compound; system; functional; remark; energy of mixing from MoS2 and TaS2 as such sheets [meV/atom]
MoTa3S8; sheet; revPBE; doubtful: it includes the strain energy of another functional's geometry; 7.084
MoTaS4; sheet; revPBE; doubtful: it includes the strain energy of another functional's geometry; 12.39
Mo3TaS8; sheet; MACE-MPA-0 (machine-learned potential); doubtful: the cell and its end members may not have kept one structure; 11.22